derived from AMSET without the carriers' screening of phonons (r2SCAN's bands fitted to HSE06's, with spin-orbit coupling), and from the phonons' Boltzmann equation (r2SCAN+rVV10) gives Mg3HgTe4 in P-43m a maximum n-type thermoelectric figure of merit at 600 K (κL scaled from 300 K) of 0.271.